PBEsol gives B2 YRh in Pm-3m a ρ_ph(300 K) along the most conductive axis of 7.06 uOhm cm, a ratio of the largest to the smallest principal resistivity of 1.00, a Ziman resistivity ρ_e-ph at T = 77 K of 1.35 uOhm cm, a phonon-limited temperature coefficient of resistivity α (300 K) of 0.350 % per K, a Drude scattering time τ at 300 K of 36.0 fs and a ħω_p (PBEsol) of 4.39 eV.
r2SCAN predicts that tetragonal LuAg4 in I4/m, No. 87 has a ρ_ph(300 K) along the most conductive axis of 8.26 uOhm cm, a ratio of the largest to the smallest principal resistivity of 1.11, a phonon-limited resistivity at 77 K from the Ziman formula (r2SCAN) of 1.79 uOhm cm, a r2SCAN relative temperature coefficient of the electron-phonon resistivity, d(ln ρ)/dT, at 300 K of 0.346 % per K, a Drude momentum relaxation time at T = 300 K calculated with r²SCAN of 21.9 fs and an unscreened plasma frequency ω_p from the r²SCAN functional of 5.02 eV.
PBEsol predicts that tetragonal MnCu3 in I4/mmm, No. 139 has a ρ_ph(300 K) along the most conductive axis of 11.01 uOhm cm, a magnitude of the mean spin polarization P of the phonon-limited conductivity of 0.00 % and a maximum current spin polarization in any direction (electron–phonon scattering only) of 0.00 %.
PBEsol predicts that beta-PdZn in P4/mmm, No. 123 has a ρ_ph(300 K) along the most conductive axis of 2.49 uOhm cm, a ratio of the largest to the smallest principal resistivity of 1.89, a Ziman resistivity ρ_e-ph at T = 77 K of 0.66 uOhm cm, a phonon-limited temperature coefficient of resistivity α (300 K) of 0.352 % per K, a Drude scattering time τ at 300 K of 25.3 fs and a ħω_p (PBEsol) of 7.30 eV.
PBEsol predicts that tetragonal LaZn2Al2 in I4/mmm, No. 139 has a ρ_ph(300 K) along the most conductive axis of 11.44 uOhm cm, a ratio of the largest to the smallest principal resistivity of 2.14, a Ziman resistivity ρ_e-ph at T = 77 K of 2.17 uOhm cm, a phonon-limited temperature coefficient of resistivity α (300 K) of 0.366 % per K, a Drude scattering time τ at 300 K of 16.6 fs and a ħω_p (PBEsol) of 4.61 eV.
PBEsol gives orthorhombic Fe3Co2Ga3 in Cmmm, No. 65 a ρ_ph(300 K) along the most conductive axis of 16.86 uOhm cm, a mean spin polarisation of the phonon-limited current of 66 %, a magnitude of the mean spin polarization P of the phonon-limited conductivity of 66 % and a maximum current spin polarization in any direction (electron–phonon scattering only) of 78 %.
r2SCAN predicts that tetragonal Mg8Cu2AgIn3 in P4/mmm, No. 123 (spin-orbit: if heavy) has a ρ_ph(300 K) along the most conductive axis of 6.31 uOhm cm, a ratio of the largest to the smallest principal resistivity of 2.62, a r2SCAN Ziman electron-phonon resistivity at 77 K, SOC-corrected where applicable of 1.47 uOhm cm, a phonon-limited TCR at 300 K (r2SCAN, including any SOC correction) of 0.354 % per K, an electron Drude lifetime τ_D at T = 300 K from r2SCAN, with spin–orbit correction if any of 12.3 fs and a r2SCAN plasma energy including any spin-orbit correction of 7.07 eV.
r2SCAN predicts that hexagonal Ca2YCu2Si2S in P63/mmc, No. 194 has a ρ_ph(300 K) along the most conductive axis of 18.80 uOhm cm.
r2SCAN predicts that tetragonal MgZr3N4 in I4/mmm, No. 139 (spin-orbit: if heavy) has a ρ_ph(300 K) along the most conductive axis of 17.32 uOhm cm, a ratio of the largest to the smallest principal resistivity of 2.04, a r2SCAN Ziman electron-phonon resistivity at 77 K, SOC-corrected where applicable of 1.63 uOhm cm, a phonon-limited TCR at 300 K (r2SCAN, including any SOC correction) of 0.446 % per K, an electron Drude lifetime τ_D at T = 300 K from r2SCAN, with spin–orbit correction if any of 6.8 fs and a r2SCAN plasma energy including any spin-orbit correction of 5.86 eV.
r2SCAN gives Ni2Si3 in P63/mmc a ρ_ph(300 K) along the most conductive axis of 8.25 uOhm cm.
r2SCAN gives orthorhombic CsPt9CuSiAs2 in Amm2, No. 38 a ρ_ph(300 K) along the most conductive axis of 41.67 uOhm cm.
r2SCAN predicts that trigonal SrCaScN2 in P3m1, No. 156 (spin-orbit: if heavy) has a ρ_ph(300 K) along the most conductive axis of 4.50 uOhm cm, a ratio of the largest to the smallest principal resistivity of 109.39, a r2SCAN Ziman electron-phonon resistivity at 77 K, SOC-corrected where applicable of 0.67 uOhm cm, a phonon-limited TCR at 300 K (r2SCAN, including any SOC correction) of 0.417 % per K, an electron Drude lifetime τ_D at T = 300 K from r2SCAN, with spin–orbit correction if any of 119.3 fs and a r2SCAN plasma energy including any spin-orbit correction of 2.47 eV.
PBEsol predicts that VFeCo4Ga2 in I41/amd has a ρ_ph(300 K) along the most conductive axis of 32.31 uOhm cm.
PBEsol gives MnPd5 in Cmmm a ρ_ph(300 K) along the most conductive axis of 8.95 uOhm cm, a mean spin polarisation of the phonon-limited current of 58 %, a magnitude of the mean spin polarization P of the phonon-limited conductivity of 58 % and a maximum current spin polarization in any direction (electron–phonon scattering only) of 64 %.
PBEsol gives tetragonal ordered YSe0.2S0.8 in I4/m, No. 87 a ρ_ph(300 K) along the most conductive axis of 22.79 uOhm cm, a ratio of the largest to the smallest principal resistivity of 1.17, a Ziman resistivity ρ_e-ph at T = 77 K of 4.42 uOhm cm, a phonon-limited temperature coefficient of resistivity α (300 K) of 0.357 % per K, a Drude scattering time τ at 300 K of 5.6 fs and a ħω_p (PBEsol) of 5.86 eV.
PBEsol predicts that rhombohedral Sc3B4O in R-3m, No. 166 has a ρ_ph(300 K) along the most conductive axis of 13.86 uOhm cm, a ratio of the largest to the smallest principal resistivity of 1.30, a Ziman resistivity ρ_e-ph at T = 77 K of 0.38 uOhm cm, a phonon-limited temperature coefficient of resistivity α (300 K) of 0.531 % per K, a Drude scattering time τ at 300 K of 24.5 fs and a ħω_p (PBEsol) of 3.65 eV.